r2SCAN+rVV10//rev-vdW-DF2 run on *C2H4 → *CH2CH + *H on NbSi2(10-12) (Si-terminated) (remark: the same calculation in rev-vdW-DF2 missed its lab check) finished: activation barrier from the adsorbed reactant = 0.96 eV, energy of the transition state relative to the gas-phase reactant = -0.40 eV
rev-vdW-DF2 run on HfSi(210) surface reaction CH3O* → HCHO* + H* (Si-terminated slab, cell edges b < c < a) (remark: this method missed its lab check) finished: activation barrier from the adsorbed reactant = 1.40 eV
rev-vdW-DF2 run on COOH(ads) → CO(ads) + OH(ads) on Rh(211) (remark: this method missed its lab check) finished: activation barrier from the adsorbed reactant = 0.51 eV
RPBE//rev-vdW-DF2 run on the reaction C2H5* → CH3* + CH2* on Si-terminated C49-TiSi2(021) (axes a < c < b) finished: activation barrier from the adsorbed reactant = 2.17 eV